First-principles data

* gaseous AlF3(PMe3), name: trifluoro(trimethylphosphine)aluminium: CCSD(T)//ωB97X-D3(BJ) (remark: not checked against measurements; the ion is at best metastable) vertical detachment energy (VDE) of the anion as a loosely bound fragment complex 2.42 eV
* gaseous VCl3(NHtBu), name: (tert-butylamido)trichlorovanadium: B2GP-PLYP-D3(BJ)//ωB97X-D3(BJ) (remark: not checked against measurements; spin-contaminated; an electronic state is unsure) vertical electron detachment energy of the anion 4.09 eV
* gaseous MnCp(CO)2(CNMe), name: dicarbonyl(cyclopentadienyl)(methyl isocyanide)manganese: r2SCAN-D4//ωB97X-D3(BJ) (remark: not checked against measurements; the ion is at best metastable) vertical electron detachment energy of the anion 1.16 eV
* gaseous CoCl2(AsH3), name: (arsine)dichlorocobalt: ωB97M-V//ωB97X-D3(BJ) (remark: not checked against measurements; an electronic state is unsure) vertical detachment energy (VDE) of the anion as a loosely bound fragment complex 2.74 eV